{"compound": "AuCuNi3Sn2(0 1 0)", "space_group": "Cm, #8", "system": "9.8 Å film", "method": "DFT (PBEsol)", "work function [eV]": 4.65}
{"compound": "Sr6ZnIn", "space_group": "C2/m", "system": "neutral Sr vacancy (12-fold site), 32-atom cell", "method": "r2SCAN meta-GGA", "remark": "doubtful: the average over energy may be far from the value at the Fermi level itself, and can even change the other way", "density of states within about 0.4 eV of the Fermi level [states/eV per atom]": 0.901}
{"compound": "Au3CuGa2", "space_group": "Pmmn", "method": "r2SCAN meta-GGA", "lattice constant a [Å]": 3.415, "lattice constant b [Å]": 10.75, "lattice constant c [Å]": 5.344, "density [g/cm³]": 13.44, "mean distance to the nearest neighbour [Å]": 2.593, "shortest distance between two atoms [Å]": 2.563}
{"compound": "PtPd8", "space_group": "I4/mmm, #139", "system": "neutral oxygen interstitial, 27-atom cell, Pd-rich", "method": "rev-vdW-DF2", "remark": "doubtful: it includes the strain energy of another functional's geometry", "defect formation energy [eV]": 1.00}
{"compound": "ZrAg4(0 0 1)", "space_group": "Immm, #71", "system": "7.3 Å film", "method": "r2SCAN+SOC", "density of states within about 0.2 eV of the Fermi level [states/eV per atom]": 0.447}
{"compound": "La2AuCu2", "space_group": "P4/mbm, #127", "system": "zinc at the copper position, 1 in 12", "method": "HSE06 hybrid DFT", "remark": "doubtful: it includes the strain energy of another functional's geometry", "substitution energy [eV]": 0.02}
{"compound": "AcTlI", "system": "neutral iodine monovacancy in a sheet, 24-atom cell, from the pure elements", "method": "r2SCAN meta-GGA", "defect formation energy [eV]": 3.69}
{"compound": "BaIr2(0 0 1)", "space_group": "P4_332, #212", "system": "6.7 Å film", "method": "DFT (PBEsol)", "work function [eV]": 3.36}
{"compound": "Ba4SbS2", "space_group": "P2_1/m, #11", "system": "neutral hydrogen interstitial, 28-atom cell, from the pure elements", "method": "r2SCAN meta-GGA", "defect formation energy [eV]": -1.34}
{"compound": "Pt5NiGe3", "space_group": "Amm2", "method": "r2SCAN+rVV10", "theoretical band gap [eV]": 0.00}
{"compound": "silicon(IV) sulfide", "space_group": "P2_1/c, #14", "method": "r2SCAN+D3(BJ)-ATM", "theoretical widest gap near the Fermi level [eV]": 3.443, "theoretical gap between filled and empty levels [eV]": 3.443}
{"compound": "Sc2Sb(1 0 1)", "space_group": "P4/nmm, #129", "system": "3.7 Å film", "method": "r2SCAN meta-GGA", "density of states within about 0.2 eV of the Fermi level [states/eV per atom]": 1.738}
{"compound": "CrFe4Ir4", "space_group": "I4/mmm, #139", "method": "r2SCAN meta-GGA", "remark": "doubtful", "lattice constant a [Å]": 8.029, "lattice constant c [Å]": 3.729, "mean distance from Fe to its 12 nearest neighbours [Å]": 2.672, "mean distance from Cr to its 12 nearest neighbours [Å]": 2.647}
{"compound": "NbSe2Br2", "space_group": "C2/m, #12", "system": "two-dimensional crystal, 2 layers", "method": "DFT-LDA", "remark": "doubtful", "hole mass (harmonic mean over directions) [m_e]": 2.771}
{"compound": "Sb6SSe3Te5", "space_group": "Cm", "method": "HSE06+D3", "mean spacing of the layers [Å]": 10.07}
{"compound": "BaZrN2", "system": "(100) film, about 10 Å thick, with Ca for the outermost Ba", "method": "sX-LDA", "ionization energy [eV]": 3.70}